First-principles data

Fe3Rh [P4/mmm]; DFT (r2SCAN); density: 8.90 g/cm³; energy above competing phases: 12 meV/atom; cohesive energy: 5.01 eV/atom; states at Fermi level: 0.31 per eV per atom